We ran PBE0@PBE on ZrPtS$_{4}$ in No. 12 (+1.6% uniaxial strain along [001]) and found that its calculated direct gap E$_{g}$,dir is 2.225 eV.